Simulation summary

At the PBEsol level, Zn5Hg3Se4Te4 (Cm) shows an energy of mixing ΔE_mix (reference states: Zn2SeTe and Hg2SeTe, both in space group P3m1) of 15.32 meV per atom.

According to B1WC, ZnHg7Se4Te4 (P3m1) (remark: doubtful: it includes the strain energy of another functional's geometry) has an energy of mixing ΔE_mix (reference states: Zn2SeTe and Hg2SeTe, both in space group P3m1) of 9.003 meV per atom.